DFT results

Task: estimate the revPBE+D3(BJ) result for tellurium on the arsenic site (next to 2 Al and 2 Ga) in Ga2AlAs3 [Imm2] (1 out of 15) (remark: doubtful: it includes the strain energy of another functional's geometry).
Answer: substitutional energy 0.90 eV

Task: estimate the LDA result for silver on the magnesium site (next to 1 S and 3 Se) in Mg2Cd4S5Se [P3m1] (1 out of 6) (remark: doubtful: it includes the strain energy of another functional's geometry).
Answer: substitutional energy 3.75 eV